| Compound | Symmetry | System | Functional | Remark | Surface energy σ [J m⁻²] |
|---|---|---|---|---|---|
| monoclinic TbHO2 (010) surface | - | 7.3 Å thick | PBEsol+SOC | - | 0.97 |
| tetragonal Co3 Ti4 W1 (110) surface | P4/mmm | 8.5 Å thick | r2SCAN+rVV10 | - | 2.50 |
| cubic Ir1 Mg2 Nb1 (110) surface | F-43m | 4.5 Å thick | PBEsol | - | 1.49 |
| hexagonal Sb1 Sc2 Te1 (11-20) surface | P63/mmc | 10.2 Å thick | r2SCAN | - | 0.92 |
| monoclinic K1 O3 Tc1 (001) surface | P21/m | 13.0 Å thick | HISS | doubtful: it includes the strain energy of another functional's geometry | 0.14 |
| orthorhombic Ga1 Hf5 (010) surface | Cmmm | 13.1 Å thick | PBEsol | - | 2.06 |
| hexagonal Mg3 Pd2 Pt1 Y3 (10-10) surface | P-62m | 12.6 Å thick | PBEsol | - | 1.25 |
| CuBiS2 | R-3m | (10-10) surface, 10.8 Å film | SOGGA | doubtful: it includes the strain energy of another functional's geometry | 0.44 |